Crystal	System	Theory	Remark	Result
glassy InGaZnO4	O atom (bonded to 3 In and 1 Ga; 2.88 Å from the defect) at an O vacancy (charge +2; the missing O was bonded to 3 In and 1 Ga; nearest metals Ga at 2.2 Å, In at 2.2 Å, In at 2.3 Å, In at 2.6 Å and Ga at 3.4 Å)	DFT (r2SCAN)	such values missed their lab check; a learned potential made the glass	NQCC C_Q for ¹⁷O 3.03 MHz; EFG asymmetry parameter η 0.75
amorphous phase of In-Ga-Zn-O with 3:2:1 cation stoichiometry	O atom (bonded to 1 In, 1 Ga and 1 Zn at 1.86 to 2.16 Å), defect-free, melt-quenched sample 1	r²SCAN with semicore states	such values missed their lab check; a learned potential made the glass; the sign means little, as η is near 1	NQCC C_Q for ¹⁷O 3.44 MHz
amorphous phase of In-Ga-Zn-O with 5:1:3 cation stoichiometry	O atom (bonded to 4 In; 2.56 Å from the defect) at an O vacancy (charge 0; the missing O was bonded to 2 In and 2 Zn; nearest metals In at 1.4 Å, Zn at 1.8 Å, Zn at 2.6 Å, In at 2.6 Å and Zn at 3.1 Å)	LAK on r²SCAN geometries	such values missed their lab check; a learned potential made the glass	NQCC C_Q for ¹⁷O 4.42 MHz
amorphous phase of In-Ga-Zn-O with 4:1:1 cation stoichiometry	O atom (bonded to 4 In; 3.39 Å from the defect) at interstitial H (charge -1; as H on metal; nearest metals In at 1.9 Å, In at 2.0 Å, Ga at 2.8 Å, In at 3.0 Å and In at 3.1 Å)	DFT (r2SCAN)	such values missed their lab check; a learned potential made the glass; usually not the lowest form at this charge	NQCC C_Q for ¹⁷O 2.05 MHz; EFG asymmetry parameter η 0.53
gallium zinc oxide (amorphous, 5 Ga per 1 Zn)	O atom (bonded to 2 Ga at 1.80 to 1.82 Å), defect-free, melt-quenched sample 2	LAK on r²SCAN geometries	such values missed their lab check; a learned potential made the glass	NQCC C_Q for ¹⁷O 4.56 MHz
glassy Ga2O3	O atom (neighbours Ga at 1.88 Å (which has 4 O), Ga at 1.88 Å (4 O), Ga at 1.97 Å (4 O); 2.52 Å from the defect) at an O vacancy holding one H (charge +1; as H on metal; the missing O was bonded to 3 Ga; nearest metals Ga at 1.7 Å, Ga at 1.9 Å, Ga at 2.5 Å, Ga at 3.1 Å and Ga at 3.5 Å)	HSE06 on r²SCAN geometries	such values missed their lab check; a learned potential made the glass	NQCC C_Q for ¹⁷O 6.99 MHz; EFG asymmetry parameter η 0.27
amorphous phase of In-Ga-Zn-O with 5:1:6 cation stoichiometry	O atom (bonded to 3 In and 1 Zn; 3.49 Å from the defect) at an O vacancy holding two H (charge 0; as two H on metals; the missing O was bonded to 1 In, 1 Ga and 1 Zn; nearest metals Zn at 1.9 Å, Ga at 1.9 Å, In at 2.3 Å, Zn at 3.4 Å and Zn at 3.5 Å)	LAK on r²SCAN geometries	such values missed their lab check; a learned potential made the glass	NQCC C_Q for ¹⁷O -2.82 MHz
amorphous In-Ga-Zn oxide (In:Ga:Zn = 2:1:1)	O atom (bonded to 2 In, 1 Ga and 1 Zn at 1.82 to 2.45 Å), defect-free, quenched sample 5	LAK on r²SCAN geometries	such values missed their lab check; a learned potential made the glass; the sign means little, as η is near 1	NQCC C_Q for ¹⁷O -2.77 MHz